Computed values

## LaNiAgSi2 in P4/nmm, (100) surface, 8.3 Å film
r2SCAN+rVV10 results
surface energy per unit area: 1.7 J/m²

## Sc2C (11-20) in P-3m1, film thickness 6.6 Å
HSEsol results
remark: doubtful: it includes the strain energy of another functional's geometry
surface energy per unit area: 1.7 J/m²

## FeLiO3 (100) in Pnna, film thickness 7.1 Å
PET-OMat-S (machine-learned potential) results
remark: not the ground state
surface energy per unit area: 0.8 J/m²

## ZnHf2Si (110) in P21/m, film thickness 8.9 Å
BEEF-vdW results
remark: doubtful: it includes the strain energy of another functional's geometry
surface energy per unit area: 2.4 J/m²

## Ta4Nb5Rh in P4/mmm, (101) surface, 9.6 Å film
PET-MAD-S 1.6 (machine-learned potential) results
surface energy per unit area: 2.7 J/m²

## Pd4MnTi3 (110) in P4/mmm, film thickness 4.4 Å
PET-OMat-S (machine-learned potential) results
surface energy per unit area: 1.6 J/m²

## Y3C in R-3m, (11-20) surface, 8.9 Å film
optB88-vdW results
remark: doubtful: it includes the strain energy of another functional's geometry
surface energy per unit area: 1.3 J/m²

## AgTi2 (100) in I4/mmm, film thickness 4.4 Å
HSEsol results
remark: doubtful: it includes the strain energy of another functional's geometry
surface energy per unit area: 2.2 J/m²

## Zn4MoTi5 (110) in P4/mmm, film thickness 4.5 Å
HISS results
remark: doubtful: it includes the strain energy of another functional's geometry
surface energy per unit area: 2.0 J/m²

## ZnCaBa (110) in I4mm, film thickness 13.6 Å
vdW-DF3-opt2 results
remark: doubtful: it includes the strain energy of another functional's geometry
surface energy per unit area: 0.5 J/m²

## MgCa2O3 (001) in Immm, film thickness 14.6 Å
DFT (r2SCAN) results
surface energy per unit area: 1.6 J/m²

## Pd3S2 (10-11) in R32, film thickness 17.5 Å
r2SCAN+SOC results
remark: doubtful: it includes the strain energy of another functional's geometry
surface energy per unit area: 0.6 J/m²

## BiSrBaAt (11-20) in R3m, film thickness 10.0 Å
DFT (r2SCAN) results
surface energy per unit area: 0.5 J/m²

## AuSrP (100) in I41md, film thickness 10.7 Å
DFT (r2SCAN) results
surface energy per unit area: 1.0 J/m²

## Mo3V5 (110) in P4/mmm, film thickness 4.3 Å
DFT (r2SCAN) results
surface energy per unit area: 2.8 J/m²

## RuWTa4 (110) in P4/mmm, film thickness 9.0 Å
optB88-vdW results
remark: doubtful: it includes the strain energy of another functional's geometry
surface energy per unit area: 3.0 J/m²